Simulation summary

Pd4Pt5In2Sn (space group P4/mmm) / DFT (r2SCAN) / cell volume per atom: 16 A^3/atom
LiCa2PtN2 (space group Pmmm) / DFT (PBEsol) / cell volume per atom: 16 A^3/atom